DFT results

cubic CaCu3Si4O12 (Im-3, #204) / DFT (PBEsol) / magnetic moment 0.15 μB per atom
orthorhombic V2AuS4(100) surface (Imm2, #44), 4.7 Å thin film / r2SCAN meta-GGA / mean distance to the nearest neighbour 2.224 Å / distance between the film's outermost nuclei 3.566 Å / shortest distance between two atoms 2.119 Å
monoclinic BaAs2P (C2/m, #12) / r2SCAN+SOC / calculated widest gap near the Fermi level 0.670 eV / calculated gap between filled and empty levels 0.670 eV
Zr2Si (I4/mcm), Sb substituting for Si, 1 in 8 / r2SCAN meta-GGA / lattice constant a 6.662 Å / lattice constant c 5.355 Å / mean distance from the doped site to its 10 nearest neighbours 2.885 Å / change in volume per atom 2.091 %
FeRh2Pt (I-4m2) / vdW-DF2 / density of states within about 0.2 eV of the Fermi level 1.249 states/eV per atom / mean Fermi velocity 2.718 10⁵ m/s / spin polarisation near the Fermi level -1.77 % / largest spin moment on one atom 2.872 μB
hexagonal ZrPdAg (P6_3/mmc, #194) / r2SCAN meta-GGA / lattice constant a 4.748 Å / lattice constant c 5.556 Å
plumboselite (Pb3SeO5), sheet, layer count 1 / HISS / calculated band gap 4.52 eV
orthorhombic Sr2MnPt3Si4 (C222, #21), Cu replacing Pt (CuPt) (4-fold site), sublattice concentration 1/9 / r2SCAN+rVV10 / density of states within about 0.4 eV of the Fermi level 0.413 states/eV per atom / spin polarisation near the Fermi level 0.98 % / net spin moment of the cell 10.37 μB / largest spin moment on one atom 3.669 μB
tetragonal cesium tetrachloroplatinate (P4/mmm, #123), neutral Cs vacancy defect (VCs), supercell size: 28 atoms / MS-B86bl / net spin moment of the cell 1 μB / largest spin moment on one atom 0.164 μB
Mn2Fe5Ni3 (P2/m), neutral Ni vacancy (next to 8 Fe and 4 Ni), 40-atom cell / DFT (PBEsol) (remark: doubtful) / density of states within about 0.4 eV of the Fermi level 1.139 states/eV per atom / spin polarisation near the Fermi level -8.38 % / net spin moment of the cell 35.09 μB / largest spin moment on one atom 2.529 μB
tetragonal La4Cu2O(100) surface (I4/mmm, #139), 9.8 Å thin film / r2SCAN meta-GGA / density of states within about 0.2 eV of the Fermi level 0.926 states/eV per atom
tetragonal Pd14InSb (P4/mmm, #123), neutral Pd vacancy defect (VPd) (site 1 of 5), supercell size: 32 atoms / HSE06 hybrid DFT / density of states within about 0.4 eV of the Fermi level 0.729 states/eV per atom
hexagonal Ba3RhC3N3(0001) surface (P6_3/m, #176), 11.5 Å thin film / r2SCAN meta-GGA / electron affinity 1.76 eV
monoclinic SbAs3Te6 (P2_1/m, #11) / rVV10 / calculated widest gap near the Fermi level 0.277 eV / calculated gap between filled and empty levels 0.277 eV
Ca5Ga2Al (Fmmm), neutral Ca vacancy (8-fold site), 32-atom cell / rev-vdW-DF2 / density of states within about 0.4 eV of the Fermi level 0.879 states/eV per atom
monoclinic ordered CdTe0.5S0.25Se0.25 (Cm, #8) / r2SCANh (remark: doubtful: it includes the strain energy of another functional's geometry) / energy of mixing from Cd4S3Se and Cd4Te3Se in the Cm structure 20.35 meV/atom
hP12-tungsten diboride, Y replacing W (YW), 25% Y-doped / r2SCAN+SOC / density of states within about 0.4 eV of the Fermi level 0.251 states/eV per atom
La2Ir3NiP4 (P-4m2), neutral P vacancy (site 1 of 3), 40-atom cell / r2SCAN meta-GGA / mean outward shift of the defect site's first shell of neighbours 0.028 Å / largest shift of a host atom 0.193 Å
tetragonal Mg2Sc2Ag3Zn (P-4m2, #115) / HSE06 hybrid DFT / bulk modulus 73 GPa
triclinic Sb2SnTe4Se (P1, #1) / r2SCAN+D3(BJ) (remark: doubtful) / hole mass (harmonic mean over directions) 0.369 m_e
tetragonal Mg2Rh3In(110) surface (P4/mmm, #123), 8.9 Å thin film / rev-vdW-DF2 (remark: doubtful: it includes the strain energy of another functional's geometry) / surface energy 1.66 J/m²
tetragonal Sr2PdGa10 (I4/mmm, #139), Na replacing Sr (NaSr), sublattice concentration 1/4 / HSE06 hybrid DFT / substitution energy 1.63 eV
monoclinic Y6S3Te5Se (Cm, #8) / rev-vdW-DF2 / volume 30.2 Å³ per atom
orthorhombic ordered Sn0.25Si1.25Ge0.5C (Pmm2, #25), neutral antisite Ge on the Sn sublattice (GeSn), supercell size: 48 atoms / r2SCAN meta-GGA / density of states within about 0.4 eV of the Fermi level 0.107 states/eV per atom
1T-niobium disulphide / vdW-DF3-opt2 / density of states within about 0.4 eV of the Fermi level 0.537 states/eV per atom
Cs2PdSb2 (Cmcm), (010) surface, 22.6 Å film / HISS / calculated smallest direct gap 1.668 eV
orthorhombic Y2AgSe (Cmcm, #63) / PET-OMAD-S (machine-learned potential) / volume 23.6 Å³ per atom
WAl5 (P6322), Zn substituting for Al (site 1 of 3), 1 in 40 / r2SCAN+SOC / substitution energy 0.57 eV
LiSrAs (Pnma), (010) surface, 4.5 Å film / r2SCAN+rVV10 / surface energy 0.87 J/m²
orthorhombic MgCd2S3(010) surface (Cmc2_1, #36), 3.5 Å thin film / HSE06 hybrid DFT / mean distance to the nearest neighbour 2.394 Å / distance between the film's outermost nuclei 1.627 Å / shortest distance between two atoms 2.363 Å
monoclinic Pt2Pd8Sn (C2/m, #12) / optB88-vdW (remark: doubtful: it includes the strain energy of another functional's geometry) / formation energy -0.18 eV per atom
Y5Sc3As8 (R-3m), neutral Y-on-Sc antisite, 32-atom cell, from the pure elements / DFT-LDA (remark: doubtful: it includes the strain energy of another functional's geometry) / formation energy -0.61 eV